Computed values

When monoclinic gadolinium pyrogermanate (space group C2/m, No. 12) is calculated with r²SCAN, the logarithmic volume derivative of the magnetic moment is 0.01 and the bulk modulus is 118 GPa. We ran r²SCAN on trigonal MgZrPt2Zn2 (space group P-3m1, No. 164) and found that its Zr NQCC (absolute value) is 17.2 MHz, its highest nuclear quadrupole resonance frequency of zirconium is 5.16 MHz, its main component V_zz of the EFG tensor at Zn is 8.56 ×10²¹ V/m², its quadrupole asymmetry parameter for zinc is 0.00, its Zn NQCC (absolute value) is 25.3 MHz and its highest nuclear quadrupole resonance frequency of zinc is 7.58 MHz. When cubic Ba3SnN (space group Pm-3m, No. 221) is calculated with r²SCAN+rVV10, the mean Bader effective charge Q_B of Ba is 1.20 e, the mean Bader effective charge Q_B of Sn is -1.88 e and the mean Bader effective charge Q_B of N is -1.74 e. We ran r²SCAN on tetragonal Ni2PtAl (space group P4/mmm, No. 123) and found that its average Bader volume of Ni is 11.8 Å^3, its average Bader volume of Pt is 20.5 Å^3 and its average Bader volume of Al is 5.1 Å^3. We ran r²SCAN on orthorhombic NbV2Ir (space group Ama2, No. 40) and found that its mean Bader effective charge Q_B of Nb is 0.75 e, its mean Bader effective charge Q_B of V is 0.80 e and its mean Bader effective charge Q_B of Ir is -2.35 e. When hexagonal ordered W0.5Mo0.5CoP2 (space group P-6m2, No. 187) is calculated with r²SCAN, the W 5d projected DOS at the Fermi level (states/eV per W atom) is 0.45, the Mo 4d projected DOS at the Fermi level (states/eV per Mo atom) is 0.52, the Co 3d projected DOS at the Fermi level (states/eV per Co atom) is 0.80 and the P 3p projected DOS at the Fermi level (states/eV per P atom) is 0.22. When Hf2ZrPt9 (space group P4/mmm) is calculated with r²SCAN, the imaginary part of the dielectric constant due to interband transitions at 3 eV is 31 and the imaginary part of the dielectric constant due to interband transitions at 5 eV is 9.9. We ran r²SCAN on Ba2Ti3Ir4O18 (space group P21/c) and found that its mean Bader effective charge Q_B of Ba is 1.68 e, its mean Bader effective charge Q_B of Ti is 2.33 e, its mean Bader effective charge Q_B of Ir is 2.08 e and its mean Bader effective charge Q_B of O is -1.04 e. When trigonal Cs2CaMnI6 (space group P-3m1, No. 164) is calculated with r²SCAN+U+rVV10, the average spin moment per Mn atom including induced moments is 5 Bohr magnetons. When YTaCo2Sb2 (space group Pmn21) is calculated with r²SCAN + spin-orbit coupling, the magnitude of the valence-band spin splitting is 2 meV, the CB spin splitting is 13 meV and the spin-splitting coefficient α for conduction electrons is 0.15 eV Å. We ran r²SCAN on orthorhombic CrPd3Au4 (space group Immm, No. 71) and found that its rigidity modulus is 46.6 GPa, its Young's modulus is 127 GPa, its Poisson's ratio is 0.37, its D_calc is 14.9 g/cm^3, its bulk modulus is 160 GPa and its universal anisotropy is 0.75. When C4H10INO (space group P21/c) is calculated with r²SCAN+rVV10, the energy offset between the first and second valence bands is 0.00 eV. When tetragonal NiCoFeF6 (space group P4_2nm, No. 102) is calculated with r²SCAN+U, the hydrostatic pressure coefficient of the energy gap is -7.0 meV/GPa, the theoretical slope of E_g versus the natural logarithm of volume is 0.82 eV, the theoretical a_V (lowest direct gap) is 0.82 eV, the logarithmic volume derivative of the magnetic moment is 0.06 and the bulk modulus is 117 GPa. We ran HSE06 on CsFe2PdBr8 (space group P1) and found that its theoretical energy band gap is 1.43 eV. We ran r²SCAN+rVV10 on orthorhombic cesium selenide (space group Pnma, No. 62) and found that its incompressibility is 14 GPa. We ran r²SCAN+rVV10 on monoclinic Sr2Ca3Sb4 (space group P2_1/c, No. 14) and found that its energy offset between the first and second valence bands is 0.00 eV.